Simulation summary

crystal; space group; functional; remark; enthalpy of formation [eV atom⁻¹]
ZnB2GeN4; I-42m, tetragonal; PET-OMat-S (machine-learned potential); -; -0.4
GaAlBAs3; Cm, monoclinic; DFT-HSE06; -; -0.3
Sr2PtAl; R3m; r2SCAN+rVV10; doubtful: it includes the strain energy of another functional's geometry; -0.7
PtNi2Cu2Al5; P4mm, tetragonal; r2SCAN-L; -; -0.5
AuCu4In; Cmmm, orthorhombic; r2SCAN+rVV10; -; 0.0
La4PtNi2Pd; Pmm2, orthorhombic; PET-OMat-S (machine-learned potential); -; -0.7
KPbCoH6; Cm; RPA@r2SCAN; doubtful: it includes the strain energy of another functional's geometry; 0.1
LaIr3Ni2; P6/mmm, hexagonal; DFT (LDA); doubtful: it includes the strain energy of another functional's geometry; -0.4